{"compound": "CF₄/α-cristobalite SiO₂(101) with 4.9 F nm⁻²", "system": "adsorbed as the whole molecule, 0.61 per square nanometre", "method": "r2SCAN+rVV10", "deformation energy of the substrate [eV]": 0.00, "adsorbate deformation energy [eV]": 0.00, "adsorbate-slab interaction energy, excluding deformation energies [eV]": -0.24, "Ec^nl contribution to E_ads [eV]": -0.15, "ZPE change on adsorption [eV]": 0.01, "highest normal-mode wavenumber of the adsorbate in the harmonic approximation [cm^-1]": 1253}
{"compound": "β-Si₃N₄", "system": "rhenium-on-silicon substitution (Re_{Si}), charge +1, spin 1, about Cs symmetry, nucleus: Si with 4 N at 1.73 to 1.76 Å, 3.25 Å from the atom with the most spin, mean of 2 alike", "method": "DD-PBE0 on HSE06 geometries", "local spin population from Voronoi analysis [electrons]": 0.014}
{"compound": "near-interface Al_Ga in an a-Al₂O₃/a-InGaZnO₄ stack", "system": "at a depth of 1.1 Å in amorphous InGaZnO₄ from interface 1, 4-fold coordinated by O", "method": "HISS", "remark": "one site in one model; shallow levels aren't counted", "preferred charge state for a Fermi level at the valence band top of amorphous InGaZnO₄ [e]": 1, "stable charge q with the Fermi energy at the amorphous InGaZnO₄ conduction-band edge [e]": 0.00}
{"compound": "Si(100)-(2×1):F with one F per dimer atom", "system": "etch step ClF(g) → Cl (on the site's own Si) + F (on a further Si and a further Si), with the surface's Si-Si parted (the first reaction of ClF near the Si-Si dimer bond of (*Si)2(*SiF)SiF), cell area 1.18 nm²", "method": "r2SCAN+rVV10", "difference in outward supercell dipole between the transition state and the starting surface (TS minus surface) [e Å]": -0.02, "net charge on the reacting F atom at the transition state from Hirshfeld population analysis [e]": -0.08, "net charge on the reacting Cl atom at the transition state from Hirshfeld population analysis [e]": 0.04, "Δμ⊥ per cell (initial surface → adsorbed products, outward positive) [e Å]": -0.07}